First-principles data

When LiSrMnCl₆ (C2) is calculated with r2SCAN+U+rVV10, the electron effective mass along an axis tilted 14 degrees from [101] is 2.8 m_e, the effective mass of electrons along the crystallographic b axis is 5.1 m_e and the electron effective mass along an axis tilted 10 degrees from [10−1] is 18 m_e. When InCrVCl₆ (P312) is calculated with r2SCAN+U+rVV10, the me* (∥ ab) is 4.0 m_e and the electron effective mass along the c axis is 1.9 m_e. When RbCdAlF₆ (Imma) is calculated with r2SCAN, the effective mass of electrons along the crystallographic b axis is 0.57 m_e, the electron effective mass along the c axis is 0.67 m_e and the me* along a is 0.68 m_e. We ran r2SCAN on LaMoBO₆ (P2₁/c) and found that its effective mass of electrons along the crystallographic b axis is 2.5 m_e and its effective mass of electrons at an angle of 29° to the normal of the (100) plane is 17 m_e. When C₉H₁₄N₂O₂S (P-1) is calculated with r2SCAN+rVV10, the electron effective mass along an axis tilted 6 degrees from [1−10] is 2.4 m_e, the electron effective mass along an axis tilted 5 degrees from [110] is 3.7 m_e and the electron effective mass in a direction tilted 5 degrees from the perpendicular to the ab plane is 9.4 m_e. We ran r2SCAN+rVV10 on C₆H₄Cl₂CuN₂ (P2₁/c) and found that its electron effective mass at 3° from the c axis is 3.7 m_e and its effective mass of electrons at an angle of 3° to the normal of the (100) plane is 8.4 m_e. When K₂AgZnCl₅ (Cmc2₁) is calculated with r2SCAN+rVV10, the me* along a is 0.32 m_e, the electron effective mass along the c axis is 0.54 m_e and the effective mass of electrons along the crystallographic b axis is 0.73 m_e. When Na₃LaCe₂S₆ (C2/m) is calculated with r2SCAN+rVV10, the electron effective mass perpendicular to the ab plane is 1.1 m_e, the me* along a is 1.7 m_e and the effective mass of electrons along the crystallographic b axis is 1.7 m_e. We ran r2SCAN+rVV10 on C19H13IN2O2 (P21) and found that its electron effective mass along the c axis is 10 m_e and its effective mass of electrons along the crystallographic b axis is 18 m_e. When RaSi4O9 (P-6c2) is calculated with r2SCAN, the me* (∥ ab) is 0.59 m_e and the electron effective mass along the c axis is 0.38 m_e. When C₁₂H₈O₄Pb (C2/c) is calculated with r2SCAN+rVV10, the effective mass of electrons along the crystallographic b axis is 0.81 m_e, the effective mass of electrons at an angle of 13° to the normal of the (100) plane is 1.2 m_e and the electron effective mass at 13° from the c axis is 2.2 m_e. We ran r2SCAN+rVV10 on K₂TaBr₆ (P2₁/c) and found that its electron effective mass perpendicular to the ab plane is 3.0 m_e, its effective mass of electrons along the crystallographic b axis is 3.5 m_e and its me* along a is 4.4 m_e.